Computed values

Task: estimate the r²SCAN with spin–orbit coupling result for KNa2POS3 [Cm].
Answer: valence-band spin splitting Δ_v 0.00 meV and spin-orbit-induced spin splitting in the conduction band 0.00 meV

Task: estimate the r2SCAN result for Ti6V7 [R-3m].
Answer: unscreened Drude plasma energy 2.36 eV, minimum unscreened ħω_p over polarizations 1.60 eV, ħω of the lowest plasmon 10.56 eV, plasmonic quality factor −ε_1/ε_2 at 633 nm 0.05, solar absorptance α_s (opaque) 35 % and visible light transmittance of a 10 nm film 13 %